Q: What does ωB97M-V//ωB97X-D3(BJ) give for gaseous CuCl(OH) (name: chloro(hydroxo)copper)?
A: The energy of the optimised anion relative to the vertically formed anion is -0.09 eV.

Task: estimate the ωB97M-V//ωB97X-D3(BJ) result for gaseous ScI2 (name: scandium diiodide) (remark: spin-contaminated; not a one-electron transition, so may not be a spectrum's first strong band).
Answer: energy of the optimised anion relative to the vertically formed anion -0.02 eV

Task: estimate the ωB97M-V//ωB97X-D3(BJ) result for gaseous CrF5 (name: chromium pentafluoride).
Answer: energy of the optimised anion relative to the vertically formed anion -0.47 eV

Task: estimate the ωB97M-V//ωB97X-D3(BJ) result for gaseous MoCp2Cl (name: chlorobis(cyclopentadienyl)molybdenum).
Answer: energy of the optimised anion relative to the vertically formed anion -0.30 eV

Task: estimate the ωB97M-V//ωB97X-D3(BJ) result for gaseous NHEt (name: ethylaminyl radical).
Answer: energy of the optimised anion relative to the vertically formed anion -0.09 eV

Task: estimate the ωB97M-V//ωB97X-D3(BJ) result for gaseous FeOBr (name: bromooxoiron).
Answer: energy of the optimised anion relative to the vertically formed anion -0.07 eV

Q: What does ωB97M-V//ωB97X-D3(BJ) give for gaseous CoOI2 (name: diiodooxocobalt) (remark: a ground state's spin is unsure; not a one-electron transition, so may not be a spectrum's first strong band)?
A: The energy of the optimised anion relative to the vertically formed anion is -1.08 eV.

Q: What does ωB97M-V//ωB97X-D3(BJ) give for gaseous W(CO)(PH3) (name: carbonyl(phosphine)tungsten) (remark: spin-contaminated)?
A: The energy of the optimised anion relative to the vertically formed anion is -0.04 eV.

Q: What does ωB97M-V//ωB97X-D3(BJ) give for gaseous SbOF2 (name: difluorooxoantimony)?
A: The energy of the optimised anion relative to the vertically formed anion is -0.43 eV.

Task: estimate the ωB97M-V//ωB97X-D3(BJ) result for gaseous HfEt(NMe2)2 (name: bis(dimethylamido)(ethyl)hafnium) (remark: more diffuse functions might bind the anion more).
Answer: energy of the optimised anion relative to the vertically formed anion 0.00 eV

Task: estimate the ωB97M-V//ωB97X-D3(BJ) result for gaseous MoO2Cl(OiPr) (name: chloro(isopropoxo)dioxomolybdenum).
Answer: energy of the optimised anion relative to the vertically formed anion -0.92 eV

Q: What does ωB97M-V//ωB97X-D3(BJ) give for gaseous ZnO (name: zinc monoxide) (remark: spin-contaminated; the neutral has a lower form)?
A: The energy of the optimised anion relative to the vertically formed anion is -0.08 eV.

Task: estimate the ωB97M-V//ωB97X-D3(BJ) result for gaseous CrI (name: chromium monoiodide) (remark: a ground state's spin is unsure).
Answer: energy of the optimised anion relative to the vertically formed anion -0.12 eV

Q: What does ωB97M-V//ωB97X-D3(BJ) give for gaseous MoCp(CO)2 (name: dicarbonyl(cyclopentadienyl)molybdenum)?
A: The energy of the optimised anion relative to the vertically formed anion is -0.21 eV.

Task: estimate the ωB97M-V//ωB97X-D3(BJ) result for gaseous RhI4 (name: rhodium tetraiodide) (remark: a ground state's spin is unsure).
Answer: energy of the optimised anion relative to the vertically formed anion -0.31 eV

Task: estimate the ωB97M-V//ωB97X-D3(BJ) result for gaseous NiF (name: nickel monofluoride) (remark: a ground state's spin is unsure; an electronic state is unsure; not a one-electron transition, so may not be a spectrum's first strong band).
Answer: energy of the optimised anion relative to the vertically formed anion -0.16 eV

Task: estimate the ωB97M-V//ωB97X-D3(BJ) result for gaseous IrI2 (name: iridium diiodide).
Answer: energy of the optimised anion relative to the vertically formed anion -0.13 eV

Task: estimate the ωB97M-V//ωB97X-D3(BJ) result for gaseous Co(tBu-dad) (name: (1,4-di-tert-butyl-1,4-diazabutadiene)cobalt) (remark: a ground state's spin is unsure; not a one-electron transition, so may not be a spectrum's first strong band).
Answer: energy of the optimised anion relative to the vertically formed anion -0.26 eV

Q: What does ωB97M-V//ωB97X-D3(BJ) give for gaseous AsOCl2 (name: dichlorooxoarsenic)?
A: The energy of the optimised anion relative to the vertically formed anion is -0.61 eV.

Task: estimate the ωB97M-V//ωB97X-D3(BJ) result for gaseous Co(PF3)2 (name: bis(trifluorophosphine)cobalt) (remark: a ground state's spin is unsure; spin-contaminated).
Answer: energy of the optimised anion relative to the vertically formed anion -0.39 eV

Task: estimate the ωB97M-V//ωB97X-D3(BJ) result for gaseous Fe(CO)2(NO) (name: dicarbonyl(nitrosyl)iron) (remark: spin-contaminated; a ground state's spin is unsure).
Answer: energy of the optimised anion relative to the vertically formed anion -0.34 eV

Q: What does ωB97M-V//ωB97X-D3(BJ) give for gaseous W(N2) (name: (dinitrogen)tungsten) (remark: a ground state's spin is unsure; spin-contaminated)?
A: The energy of the optimised anion relative to the vertically formed anion is -0.09 eV.

Q: What does ωB97M-V//ωB97X-D3(BJ) give for gaseous CrBr3 (name: chromium tribromide)?
A: The energy of the optimised anion relative to the vertically formed anion is -0.62 eV.

Task: estimate the ωB97M-V//ωB97X-D3(BJ) result for gaseous NiCl2(OMe2) (name: dichloro(dimethyl ether)nickel).
Answer: anion relaxation energy, E(relaxed) − E(at neutral geometry), for an anion in loosely bound fragments -0.27 eV